Task: estimate the r²SCAN+rVV10 shifted to the HSE06 gap result for Rb2Sc2SnS6 [C2/m].
Answer: calculated absorption onset energy minus bandgap 0.47 eV, direct absorption onset at α = 10 μm⁻¹ 2.88 eV, α_direct at λ = 589 nm 0.00 per μm and ideal solar cell efficiency for a 0.5 μm thick absorber with direct absorption only 7.5 %